Simulation summary

| Formula | Symmetry | Case | Theory | Remark | E_surf [J m-2] | observed |
|---|---|---|---|---|---|---|
| hcp elemental ruthenium (0001) surface | P63/mmc | 17.0 Å film | EAM (force field) | - | 3.03 | - |
| CsI3 | Pnma | (001) surface, 15.7 Å film | PBEsol+D3(BJ) | doubtful: it includes the strain energy of another functional's geometry | 0.18 | - |
| WC-type tantalum(IV) carbide (11-20) surface | - | 4.5 Å film | PET-MAD-S 1.6 (machine-learned potential) | - | 2.97 | TaC (phase not stated): mean surface energy = 1.29 J/m² (1373 K) |
| NaCO2 (001) surface | P21/c | 15.6 Å film | r2SCAN meta-GGA | - | 1.90 | - |
| galena (PbS) | Fm-3m | (110) surface, 8.5 Å film | GGA-PBE | - | 0.23 | - |
| TiGeSi (010) surface | Fdd2 | 6.4 Å film | CHGNet 0.3.0 (machine-learned potential) | - | 0.89 | - |
| scandium gallium nitride Sc2GaN3 | P-3m1 | (10-10) face, 10.8 Å film | SevenNet-0 (machine-learned potential) | - | 2.30 | - |
| silver antimonide Ag3Sb | Pmmn | (100) face, 4.8 Å film | GGA-PBEsol | - | 0.66 | - |
| C54 TiSi2 | Fddd | (001) surface, 4.2 Å film | vdW-DF-cx | doubtful: it includes the strain energy of another functional's geometry | 2.20 | - |
| zinc germanium dinitride (010) surface | P21/c | 6.4 Å film | GGA-PBEsol | - | 1.40 | - |
| germanium(II) telluride (100) surface | Pnma | 18.0 Å film | MACE-MPA-0 (machine-learned potential) | - | 0.10 | - |
| magnesium cadmium zinc telluride MgCdZnTe3 | P63mc | (10-10) face, 3.9 Å film | MACE-MPA-0+D3(BJ) (machine-learned potential) | - | 0.33 | - |